crystal, system, theory, remark, result
homogeneous gas-phase abstraction Al(CH₃CH(CH₃)O)(CH₃)₂ + Br ⟶ Al(CH₃C(CH₃)O)(CH₃)₂ + HBr, -, ωB97M-V//ωB97X-D3(BJ), -, "ΔH of reaction at 298 K 27.4 kJ mol⁻¹; ΔrG(100 °C, 1 bar) 16.3 kJ mol⁻¹; ΔrG(200 °C, 1 bar) 13.0 kJ mol⁻¹; ΔrG(300 °C, 1 bar) 9.6 kJ mol⁻¹; ΔrG(400 °C, 1 bar) 6.1 kJ mol⁻¹"
BBr₃ + CH₃C(O)OH → BBr₂OC(CH₃)(O) + HBr (gas-phase protonolysis), -, r2SCAN-D4//ωB97X-D3(BJ), -, ΔH of reaction at 298 K -25.9 kJ mol⁻¹
the gas-phase ligand exchange ZrH2F2 + SiH4 → ZrH3F + SiH3F, -, r2SCAN-D4//ωB97X-D3(BJ), not checked against measurements, ΔH of reaction at 298 K 125.0 kJ mol⁻¹
the gas-phase protolysis Ta(CH3O)(CH3)2Cl2 + CH3OH → Ta(CH3O)2(CH3)Cl2 + CH4, -, PBE0-D3(BJ)//ωB97X-D3(BJ), the same calculation in ωB97M-V missed its lab check on transition metals' reaction enthalpies, ΔH of reaction at 298 K -163.9 kJ mol⁻¹
reaction SiH₂(CH₃)(N(CH₃)₂) + H₂ → SiH₃N(CH₃)₂ + CH₄ in the gas phase, -, PW6B95-D3(BJ)//ωB97X-D3(BJ), -, ΔH of reaction at 298 K -13.1 kJ mol⁻¹
homogeneous gas reaction in which IrCl₃ oxidatively adds H₂O to afford IrH(OH)Cl₃, -, CCSD(T)//ωB97X-D3(BJ), the same calculation in ωB97M-V missed its lab check on transition metals' reaction enthalpies; strong spin-orbit coupling is left out, ΔH of reaction at 298 K -1.2 kJ mol⁻¹
the gas-phase ligand exchange WBr5 + Al(CH3)2Cl → WBr4Cl + Al(CH3)2Br, -, ωB97M-V//ωB97X-D3(BJ), not checked against measurements; strong spin-orbit coupling is left out, "ΔH of reaction at 298 K 0.0 kJ mol⁻¹; ΔrG(100 °C, 1 bar) -0.6 kJ mol⁻¹; ΔrG(200 °C, 1 bar) -0.9 kJ mol⁻¹; ΔrG(300 °C, 1 bar) -1.2 kJ mol⁻¹; ΔrG(400 °C, 1 bar) -1.6 kJ mol⁻¹"
abstraction reaction InF₃ + GeH₃ → InF₂ + GeH₃F in the gas phase, -, r2SCAN-D4//ωB97X-D3(BJ), -, ΔH of reaction at 298 K -107.3 kJ mol⁻¹
gas-phase abstraction Ni(tmeda)Cl₂ + NH₂ → Ni(CH₃N(CH₃)CH₂CHN(CH₃)CH₃)Cl₂ + NH₃, tmeda: tetramethylethylenediamine, PW6B95-D3(BJ)//ωB97X-D3(BJ), the same calculation in ωB97M-V missed its lab check on transition metals' reaction enthalpies; spin-contaminated, ΔH of reaction at 298 K -95.1 kJ mol⁻¹
ligand-exchange pathway from RuCl₄ + SiH₂I₂ to RuCl₃I + SiH₂ClI in the gas phase, -, CCSD(T)//ωB97X-D3(BJ), not checked against measurements; a ground state's spin is unsure, ΔH of reaction at 298 K -60.3 kJ mol⁻¹
gas-phase abstraction Ti(N(CH3)2)2Cl2 + O → Ti(CH3NCH2)(N(CH3)2)Cl2 + OH, -, ωB97M-V//ωB97X-D3(BJ), this method missed its lab check on transition metals' reaction enthalpies, "ΔH of reaction at 298 K -123.7 kJ mol⁻¹; ΔrG(100 °C, 1 bar) -135.0 kJ mol⁻¹; ΔrG(200 °C, 1 bar) -137.7 kJ mol⁻¹; ΔrG(300 °C, 1 bar) -140.2 kJ mol⁻¹; ΔrG(400 °C, 1 bar) -142.7 kJ mol⁻¹"
gas-phase insertion TaH3Cp2 + SiF2 → TaH2(SiHF2)Cp2, -, PW6B95-D3(BJ)//ωB97X-D3(BJ), the same calculation in ωB97M-V missed its lab check on transition metals' reaction enthalpies, ΔH of reaction at 298 K -208.3 kJ mol⁻¹